With DD-r2SCAN, we obtain for N at the O position next to an O monovacancy in monoclinic HfO$_2$ (space group P2$_1$/c) (O sites: CN = 3 to Hf, d$_{avg}$ = 2.08 Å, and CN = 3 to Hf, d$_{avg}$ = 2.08 Å, M = 0 μB (q = +3), 1 μB (q = +2), metastable at q = +3) (remark: a lower electronic state was found; one charge is never the lowest (negative U); the carrier changes its orbital on the way; one vibration describes it poorly; from an extrapolated curve; such barriers missed their lab check, and real ones can be far lower) a classical thermal barrier for electron capture from the 1D configuration-coordinate model, starting charge state +3 of 0.06 eV.

Calculations on the vapor-phase conversion of Ta(CH$_3$O)$_5$ and Al(CH$_3$)$_3$ into Ta(CH$_3$O)$_4$(CH$_3$) and Al(CH$_3$O)(CH$_3$)$_2$ by exchange of ligands with ωB97X-D3(BJ) yield a r(Ta–C) for the bond formed in the first product of 2.15 Å, a Mayer bond index for the Ta-C bond formed in the first product of 1.08, a Hirshfeld atomic charge of tantalum in product 1 of 0.82 e, a length of the new aluminum–oxygen bond in the second reaction product of 1.70 Å, a Mayer bond index for the Al-O bond formed in the second product of 1.14 and a Hirshfeld charge on Al in the second product of 0.62 e.

Calculations on the BDMADMS precursor on a clean Pt(111) surface (0.94 intact molecules per nm²) with r2SCAN+rVV10 yield a slab deformation energy of 0.23 eV, a ΔE$_{def}$ of the adsorbate of 0.80 eV, an interaction term of the adsorption energy, with adsorbate and surface in their deformed geometries of -3.10 eV and a nonlocal correlation contribution to the adsorption energy (dispersion) of -1.05 eV.

With rev-vdW-DF2, we obtain for solid Os(C11H18)(cod) (C11H18 has SMILES C=C(CC(C)=C([CH2-])C)[C-](C)C) (molecular crystal, space group P21/c, 4 formula units per primitive cell, hypothetical packing copied from the Ru analogue) (remark: this method missed its lab check on differences between like compounds; this functional's sublimation energies depend on the pseudopotentials) an E$_{sub}$ (no ZPE or thermal corrections) of 126.7 kJ/mol, a ΔH$_{subl}$ at 298 K (est., static energy less 2RT) of 121.8 kJ/mol, a cohesive energy of the crystal relative to unrelaxed molecules of 127.7 kJ/mol and an energy change on relaxing an isolated molecule from its crystal geometry of -0.9 kJ/mol.

With r2SCAN+rVV10, we obtain for the band of the umbrella of CH3 bonded to N (mixed with the antisymmetric deformation of CH3 bonded to N; antisymmetric deformation of CH3 bonded to Si; 2 modes per cell) at the reacting site after the step SiMe3(NMe2) → SiMe3* + NMe2* on ($\bar{1}$11)-oriented monoclinic ZrO$_2$ with a bare surface (1.3 nm² surface cell) (remark: such values missed their lab check in r2SCAN+rVV10; the product may have lower forms) an intensity-weighted band center in the harmonic approximation of 1434 cm⁻¹ and a harmonic vibrational frequency upon H-to-D isotopic substitution of 1055 cm⁻¹.

Calculations on a Zn atom (bonded to 3 O; to 4 O without the defect; 1.73 Å from the defect) at an O vacancy with one H 3.5 Å away (charge -1; as H on metal; the missing O was bonded to 2 In and 1 Zn; the metals nearest to the vacant site are In at 1.6 Å, Zn at 1.7 Å, Zn at 1.8 Å, In at 3.6 Å and Zn at 4.0 Å) in amorphous phase of In-Ga-Zn-O with 2:1:2 cation stoichiometry with LAK on r2SCAN geometries (remark: such values missed their lab check; a learned potential made the glass; metals trap two of the electrons, and in HSE06 such forms are almost never as stable as charge +1) yield a QCC C_Q for Zn-67 of -19.7 MHz.

With RPBE on rescaled r2SCAN geometries, we obtain for a substrate-free layer, 0.65 nm thick, parallel to the (111) plane of ScAl$_2$ (space group Fd$\bar{3}$m) (5-atomic-layer slab, both surfaces Al-terminated, unrelaxed spacing of 1.64 Å to the subsurface Sc layer, T = 300 K, transport along [10$\bar{1}$]) (remark: not checked against measurements; very sensitive to the Fermi level) a conductance per unit width in the ballistic limit (Fermi energy shifted by -0.2 eV) of 5.47 G₀/nm, a conductance per unit width in the ballistic limit (Fermi energy shifted by -0.1 eV) of 5.98 G₀/nm, a conductance per unit width in the ballistic limit (Fermi energy shifted by +0.1 eV) of 2.64 G₀/nm and a conductance per unit width in the ballistic limit (Fermi energy shifted by +0.2 eV) of 2.66 G₀/nm.

With HSE06 + transition-state theory with r2SCAN prefactors, we obtain for interstitial H in amorphous In-Sn oxide (In:Sn = 9:1) (mean over samples) (remark: a learned potential made the glass; the activation energy is too high, to judge by measurements on In-Ga-Zn oxides) a log10 D (cm²/s) at 100 °C, q = +1 of -17.3, a log10 D (cm²/s) at 200 °C, q = +1 of -14.0, a log10 D (cm²/s) at 300 °C, q = +1 of -11.8 and a log10 D (cm²/s) at 400 °C, q = +1 of -10.3.

With LDA on r2SCAN+rVV10 geometries, we obtain for a shorted capacitor of polar (Pca21) Hf0.5Zr0.5O2 (001) between Ti-ended TiN(111) electrodes (8 cation planes thick, ordered alloy, rock-salt TiN strained to fit the film, abrupt single-domain model, polarization counted from cubic fluorite, with 1 O removed for each outermost cation at its top interface, polarized toward the top interface) (remark: not checked against measurements; a band edge is near the Fermi level in r2SCAN+rVV10, so carriers may spill into the film) an out-of-plane electric field in the film (negative when opposite to the polarization) of -3.0 MV/cm.

With rev-vdW-DF2, we obtain for H$_2$ on CH$_2$CHCH$_2$-precovered Ir(211) (1.8 CH$_2$CHCH$_2$/nm²) (supercell area of 1.09 nm²) (remark: it may split as it lands) a sum of net atomic Bader charges over the adsorbate of -0.02 e, a Δφ on adsorption of 0.00 eV and an upper end of the adsorbate's harmonic vibrational spectrum of 4231 cm⁻¹.

With r2SCAN on r2SCAN+rVV10 geometries, we obtain for a free-standing (111) film of 10 cation layers cut from polar orthorhombic (Pca21) Hf0.5Zr0.5O2 (polar axis c, Hf and Zr in alternate planes, with 1 × (F⁻ added on the positive face and O replaced by F on the negative face) per 45 Å² cell) (remark: not checked against measurements) a γ$_{surf}$ (mean of both faces, relative to the crystal and free HF and H2O at 0 K) of 0.8 J/m2, an energy with respect to the bulk monoclinic (P21/c) phase and isolated HF and H$_2$O molecules at 0 K of 172.6 meV per cation, an energy of the parent bulk crystal relative to the bulk monoclinic (P21/c) phase of 54.6 meV per cation, a total-energy change from the pristine slab per charge pair introduced at the surfaces, with HF as reactant and H$_2$O as product (negative = exothermic) of -4.103 eV and a vacuum level offset ΔE$_{vac}$ (positive polar face minus negative polar face) of 0.83 eV.

With DFT (r2SCAN), we obtain for O on F's site in CaF2 (space group Fm-3m) (net spin 1 μB at charge 0 and 0 μB at charge -1) (remark: such values missed their lab check) a 0 K emission peak width (FWHM) for capture of a CBM electron by the 0 charge state of 0.68 eV.

Calculations on an O atom (bonded to 2 In and 2 Ga; 2.82 Å from the defect) at an O vacancy (charge 0; the missing O was bonded to 2 In and 2 Ga; nearest metals Ga at 1.6 Å, In at 1.8 Å, In at 2.5 Å, Ga at 2.8 Å and Zn at 2.9 Å) in amorphous phase of In-Ga-Zn-O with 2:3:1 cation stoichiometry with DFT (r2SCAN) (remark: such values missed their lab check; a learned potential made the glass) yield a C_Q (e²qQ/h) of ¹⁷O of -2.91 MHz and an electric field gradient asymmetry parameter of 0.88.

Calculations on interstitial Nb in a-SiCN:H with 39 at.% H (charge state q = 0, lowest-energy site per supercell, averaged over supercells) with HSE06 on r2SCAN geometries (remark: not checked against measurements; the glass is a bond-switching model) yield an insertion energy relative to an isolated Nb atom of -4.09 eV.

Calculations on SiH$_2$I$_2$* → SiH$_2$I* + I* on the Si-terminated NbSi$_2$(10$\bar{1}$2) surface with 7.8 CH$_3$O/nm² preadsorbed (supercell area of 1.53 nm²) with rev-vdW-DF2 (remark: this method missed its lab check on clean surfaces' barriers; the saddle has no imaginary mode on a rigid slab; the surface itself rearranges; the layer rearranges into a higher form than its reference, and a lower one may exist; it binds differently on the clean surface) yield a TS energy shift, covered minus clean surface, gas-referenced of 4.02 eV.

With DFT (r2SCAN), we obtain for layered hexagonal (held flat) ZnS with Mg on 50% of the cation sites (stress-free, one quasi-random Zn24Mg24S48 cell) (remark: not checked against measurements) an energy relative to the wurtzite phase of 211.8 meV per formula unit.

With r2SCAN+rVV10, we obtain for a single Ru adatom on a pseudomorphic Ru monolayer on W(110) (remark: not checked against measurements; a lower route may have been missed; it may sink or react before it hops; the slab's magnetism may be an artefact; the clean slab's structure differs between functionals; the added element's arrangement is assumed) a ΔE$_{hop}$, second easiest direction of 1.179 eV and an activation barrier for atomic exchange between the adatom and the surface layer of 0.250 eV.

Calculations on Br at the Σ5 (310)[001] symmetric tilt grain boundary in fcc Cu (one solute atom per 0.81 nm²) with DFT (r2SCAN) (remark: only its sign was checked against measurements) yield a change in ideal work of separation per segregant atom, Rice-Wang thermodynamic model, segregant remaining at its as-fractured site (negative if embrittling) of -3.21 eV and a Δ(2γ_int), solute left at its as-cleaved site of -0.64 J/m2.

Calculations on (0001) cleavage through a layer of substitutional Ni on Ru sites in Ru (space group P6$_3$/mmc) (Ni coverage 3.95 atoms nm⁻² or 1 per 4 primitive 1×1 cells, no net cell charge, cleavage through a 2.13 Å interlayer gap) with RPBE on rescaled r2SCAN geometries (remark: not checked against measurements) yield a change in work of separation per Ni solute atom vs. the undoped crystal, without surface relaxation of -0.62 eV, a σ$_{max}$ of the rigid traction–separation curve (estimated at the r²SCAN peak position) of 32.7 GPa and a relative change in peak traction compared with the pure crystal, estimated at the r2SCAN peak opening of -6.5 %.

Calculations on Nb migration by the vacancy mechanism in Ti3SiC2 (space group P63/mmc) (on Si's site, paired with a vacancy of Si) with DFT (r2SCAN) (remark: not checked against measurements) yield an impurity–vacancy binding energy (positive if attractive) of -0.04 eV.

With harmonic transition-state theory on RPBE//rev-vdW-DF2, we obtain for Si$_2$H$_6$* → SiH$_3$SiH$_2$* + H* on the Si-terminated NiSi$_2$(111) surface with 5.2 CH$_2$CHCH$_2$/nm² preadsorbed (supercell area of 1.15 nm²) (remark: the layer has a lower arrangement that the search missed; the surface itself rearranges; counts from the reactant's rearranged layer; the search may have missed a lower arrangement of the layer) a log10 of the probability of reaction per impinging gas molecule at 300 °C, provided the layer does not block it of -22.0.

With DD-PBE0 on HSE06 geometries, we obtain for Ca at the Al position next to N at the O position in alpha-Al$_2$O$_3$ (charge +1, spin 1/2, about C1 symmetry, nucleus: Al with 4 O at 1.75 to 2.13 Å and 1 N at 1.88 Å, 1.88 Å from the atom with the most spin) (remark: this charge is never the stable one; the isotropic part lacks core polarization) a ²⁷Al isotropic hyperfine coupling constant of -6.88 MHz and a ²⁷Al dipolar hyperfine coupling b (A$_∥$ = a$_{iso}$ + 2b) of 2.39 MHz.

With r2SCAN ΔSCF on r2SCAN+rVV10 geometries, we obtain for a Cl atom (bonded to Ta; Cl-Ta 2.37 Å; one of 4 alike) of intact adsorbed TaCl5 on (2×1)-reconstructed Si(100) surface with each dimer atom capped by one F (θ = 0.85 nm⁻²) (remark: not checked against measurements) a Cl 2p3/2 chemical shift referenced to gas-phase TaCl$_5$, mean of 5 Cl bonded to Ta of -1.23 eV, an initial-state part of the Cl 2p3/2 BE shift, referenced to Cl bonded to Ta in gaseous TaCl$_5$, mean over 5 such atoms of 0.29 eV and a final-state component of the Cl 2p3/2 core-level shift (CLS) vs. Cl bonded to Ta in gas-phase TaCl$_5$, mean of 5 such atoms of -1.52 eV.

With DFT (r2SCAN), we obtain for a Zn atom (bonded to 4 O at 1.84 to 2.17 Å) in amorphous phase of In-Ga-Zn-O with 3:1:1 cation stoichiometry (defect-free, melt-quenched sample 5) (remark: such values missed their lab check; a learned potential made the glass) a QCC C_Q for Zn-67 of -32.1 MHz and an electric field gradient asymmetry parameter of 0.32.